* Mg3La3Pt2Ag [P-62m]: r2SCAN formation energy -0.75 eV/atom
* Ta7Ni [I4/mmm]: HSE06 (remark: doubtful: it includes the strain energy of another functional's geometry) formation energy 0.01 eV/atom
* Y2Pd6Al [C2/m]: PBEsol formation energy -0.85 eV/atom
* BaHf4O9 [Pmmn]: PBEsol (remark: doubtful: two programs disagree under PBEsol) formation energy -3.52 eV/atom
* V2Ta2Mo3 [C2/m]: AM05 (remark: doubtful: it includes the strain energy of another functional's geometry) formation energy -0.10 eV/atom
* GaScN2 [P-3m1]: MACE-MPA-0+D3(BJ) (machine-learned potential) formation energy -1.14 eV/atom
* NbNi7 [Fm-3m]: LDA (remark: doubtful) formation energy -0.09 eV/atom
* Mg2CdH6 [Fm-3m]: LDA formation energy 0.22 eV/atom